otherwise H-terminated Si(111), reaction GeH4(g) → GeH3* + H* (dissociative adsorption) at two neighbouring top atoms (bare Si and bare Si), A = 1.15 nm² per surface cell by transition-state theory on r2SCAN+rVV10 (remark: this method missed its lab check on barriers) => log10 of the rate in s⁻¹ per unoccupied site for gas-phase reactant at 1 Torr crossing the barrier at 400 °C 3.1, log10 of the rate in s⁻¹ per unoccupied site for gas-phase reactant at 1 Torr crossing the barrier at 600 °C 3.1, log10 of the rate in s⁻¹ per unoccupied site for gas-phase reactant at 1 Torr crossing the barrier at 800 °C 3.2, log10 of the rate in s⁻¹ per unoccupied site for gas-phase reactant at 1 Torr crossing the barrier at 1000 °C 3.2
OH-terminated SiO2(101) (α-cristobalite, single silanols, 4.9 OH nm⁻²), etch step (*O)3ZrF + H2O(g) → (*O)2ZrF(OH)···*OH (H2O adding across the Zr-O back bond; Zr in place of the reacting Si atom), simulation cell of 1.63 nm² by transition-state theory on HSE06-D3(BJ)//r2SCAN+rVV10 with a ωB97M-V cluster correction (remark: r2SCAN+rVV10 missed its lab check on barriers) => log10 of the forward rate per vacant site (s⁻¹) from the gas at a reactant partial pressure of 1 Torr and 250 °C 3.7, log10 of the forward rate per vacant site (s⁻¹) from the gas at a reactant partial pressure of 1 Torr and 600 °C 3.2, log10 of the forward rate constant (s⁻¹) at 25 °C, starting from the adsorbed reactant -0.8, log10 of the forward rate constant (s⁻¹) at 250 °C, starting from the adsorbed reactant 5.1, log10 of the forward rate constant (s⁻¹) at 600 °C, starting from the adsorbed reactant 8.3
otherwise H-terminated Si(110), reaction SiH4(g) → SiH3* + H* (dissociative adsorption) at two bonded surface atoms (bare Ge and bare Ge), A = 1.25 nm² per surface cell by transition-state theory on HSE06-D3(BJ)//r2SCAN+rVV10 (remark: r2SCAN+rVV10 missed its lab check on barriers) => log10 of the rate in s⁻¹ per unoccupied site for gas-phase reactant at 1 Torr crossing the barrier at 400 °C 0.0, log10 of the rate in s⁻¹ per unoccupied site for gas-phase reactant at 1 Torr crossing the barrier at 600 °C 0.7, log10 of the rate in s⁻¹ per unoccupied site for gas-phase reactant at 1 Torr crossing the barrier at 800 °C 1.2, log10 of the rate in s⁻¹ per unoccupied site for gas-phase reactant at 1 Torr crossing the barrier at 1000 °C 1.5, base-10 logarithm of the rate constant (s⁻¹) at 400 °C, with the adsorbed state as the initial state 6.2, base-10 logarithm of the rate constant (s⁻¹) at 600 °C, with the adsorbed state as the initial state 7.5